Calculated properties

4H-SiC [P63mc], interstitial C next to interstitial O, net spin 0 μB at charge +2 and 1 μB at charge +1 by r2SCAN meta-GGA (remark: such energies were too low in their lab check) → vertical emission energy for radiative electron capture at charge state +2 1.43 eV, vertical photoionisation energy for electron release from charge state +1 2.23 eV, vertical PL energy, valence band hole captured by the defect at q = +1 0.38 eV, vertical hole photoionization energy of the defect in charge state +2 1.18 eV
cubic Y2O3 [Ia-3], Mn on Y's site, on the Y site with 6 O neighbours at a mean 2.28 Å, net spin 4 μB at charge 0 and 5 μB at charge -1 by HISS (remark: the host also self-traps holes; such values missed their lab check) → vertical PL energy, valence band hole captured by the defect at q = -1 1.23 eV, vertical hole photoionization energy of the defect in charge state 0 5.07 eV
zinc-blende GaAs, zinc-vacancy pair (Zn$_{\mathrm{Ga}}$–V$_{\mathrm{As}}$), M$_{tot}$ = 1 μ_B at q = +1, M$_{tot}$ = 0 μ_B at q = 0, metastable state at q = 0 by HISS (remark: one charge is never the lowest (negative U); such values missed their lab check) → vertical emission energy for radiative electron capture at charge state +1 0.61 eV, vertical hole photoionization energy of the defect in charge state +1 1.11 eV
diamond cubic Si [#227], boron-platinum pair (B$_{\mathrm{Si}}$–Pt$_{\mathrm{Si}}$), spin state with total moment 1 μB for defect charge 0 and 0 μB for defect charge -1 by r2SCAN meta-GGA (remark: such energies were too low in their lab check) → vertical emission energy for radiative electron capture at charge state 0 0.14 eV, vertical photoionisation energy for electron release from charge state -1 0.30 eV, vertical PL energy, valence band hole captured by the defect at q = -1 0.47 eV, vertical hole photoionization energy of the defect in charge state 0 0.63 eV
monoclinic HfO2 [P21/c], vacancy of O next to a vacancy of O, on the O site with 4 Hf neighbours at a mean 2.20 Å and the O site with 3 Hf neighbours at a mean 2.08 Å, net spin 0 μB at charge +2 and 1 μB at charge +1, in a metastable form at charge +2 by r2SCAN meta-GGA (remark: the pair isn't bound at some charges; such energies were too low in their lab check) → vertical emission energy for radiative electron capture at charge state +2 0.98 eV, vertical photoionisation energy for electron release from charge state +1 2.55 eV
baddeleyite (ZrO$_2$), platinum substitutional on zirconium, spin state with total moment 1 μB for defect charge +1 and 0 μB for defect charge 0 by DD-r2SCAN (remark: such values missed their lab check) → vertical emission energy for radiative electron capture at charge state +1 3.72 eV, vertical photoionisation energy for electron release from charge state 0 5.70 eV
rutile TiO$_2$ [#136], iridium substitutional on titanium, spin state with total moment 3 μB for defect charge +2 and 2 μB for defect charge +1 by DD-r2SCAN (remark: depends on the cell's size; such values missed their lab check) → vertical emission energy for radiative electron capture at charge state +2 1.53 eV, vertical photoionisation energy for electron release from charge state +1 3.18 eV
HfZrO$_4$ (hafnium zirconium oxide) [#7], vacancy-vacancy pair (V$_{\mathrm{O}}$–V$_{\mathrm{Zr}}$), on the O sublattice with 1 Hf and 2 Zr neighbours, average bond length 2.11 Å, total magnetization 0 μB for q = 0 and 1 μB for q = -1 by r2SCAN meta-GGA (remark: one charge is never the lowest (negative U); such energies were too low in their lab check) → vertical emission energy for radiative electron capture at charge state 0 0.22 eV
hafnon (HfSiO$_4$), copper substitutional on hafnium, spin state with total moment 2 μB for defect charge -1 and 1 μB for defect charge -2 by r2SCAN meta-GGA (remark: such energies were too low in their lab check) → vertical emission energy for radiative electron capture at charge state -1 3.60 eV, vertical photoionisation energy for electron release from charge state -2 5.54 eV, vertical PL energy, valence band hole captured by the defect at q = -2 0.45 eV, vertical hole photoionization energy of the defect in charge state -1 2.39 eV
alpha-quartz SiO2 [P3221], F on O's site next to Sn on Si's site, net spin 1 μB at charge 0 and 0 μB at charge -1, in a metastable form at charge -1 by DD-r2SCAN (remark: it has rearranged away from the named sites; such values missed their lab check) → vertical emission energy for radiative electron capture at charge state 0 2.74 eV, vertical photoionisation energy for electron release from charge state -1 5.54 eV, vertical PL energy, valence band hole captured by the defect at q = -1 5.04 eV, vertical hole photoionization energy of the defect in charge state 0 7.84 eV
wurtzite GaN, iron-vacancy pair (Fe$_{\mathrm{Ga}}$–V$_{\mathrm{Ga}}$), M$_{tot}$ = 6 μ_B at q = -2, M$_{tot}$ = 5 μ_B at q = -3, metastable state at q = -3 by HISS (remark: the spin is unsure; such values missed their lab check) → vertical emission energy for radiative electron capture at charge state -2 0.67 eV, vertical photoionisation energy for electron release from charge state -3 2.12 eV, vertical PL energy, valence band hole captured by the defect at q = -3 1.94 eV, vertical hole photoionization energy of the defect in charge state -2 3.39 eV
beta-Ga$_2$O$_3$, nitrogen-vacancy pair (N$_{\mathrm{O}}$–V$_{\mathrm{Ga}}$), mean bond lengths 1.84 Å to the 4 O neighbours of the Ga site and 1.87 Å to the 3 Ga neighbours of the O site, net magnetization 1 μB at charge -1 and 0 μB at charge -2, metastable configuration of charge -2 by r2SCAN meta-GGA (remark: one charge is never the lowest (negative U); a lower electronic state was found; the host also self-traps holes; such energies were too low in their lab check) → vertical PL energy, valence band hole captured by the defect at q = -2 1.36 eV